formula	symmetry	functional	peak electromechanical coupling k² of the shear thickness mode [%]	maximum e_31,f of a clamped film [C/m²]	highest figure of merit for piezoelectric energy harvesting [GPa]
beryllium diphosphide	P4₁2₁2, no. 92	r2SCAN meta-GGA	0.0	0.00	0
AgCu₂TaSe₄	P-42m, no. 111	r2SCAN+rVV10 and r2SCAN	0.8	0.12	0.28
YTiSbO₆	P312, no. 149	r2SCAN meta-GGA	0.4	0.39	0.79
Cu₂GaAlS₄	I-42m, no. 121	r2SCAN meta-GGA	0.2	0.09	0.1
beryllium phosphinate	P4₁2₁2, no. 92	r2SCAN+rVV10 and r2SCAN	0.0	0.03	0.02
K3BiO3	I-43m	r2SCAN meta-GGA	0.0	0.01	0
Cs₂LiAsO₄	Cmc2₁, no. 36	r2SCAN meta-GGA	0.4	0.07	0.07
LaYZn2As2O2	P4mm	r2SCAN meta-GGA	19.1	1.37	7.7
InAsS4	I-4	r2SCAN+rVV10 and r2SCAN	2.2	0.31	1.0
Sr₄BiNTe	I4mm, no. 107	r2SCAN+rVV10 and r2SCAN	7.0	0.80	4.3
Mg₄Te₃S	Pmm2, no. 25	r2SCAN+rVV10 and r2SCAN	2.5	0.20	0.59
SrRuTeO₆	P312, no. 149	r2SCAN and HSE06	0.3	0.19	0.33
La₃Au₃Sb₄	I-43d, no. 220	r2SCAN+rVV10 and r2SCAN	1.8	0.49	1.0
Zn3In2O6	R3m	r2SCAN meta-GGA	0.7	0.25	0.56
AgIn₂PSe₂	I-4m2, no. 119	r2SCAN+rVV10 and r2SCAN	2.1	0.25	0.6
LiGaSe2	Pna21	r2SCAN meta-GGA	0.8	0.15	0.29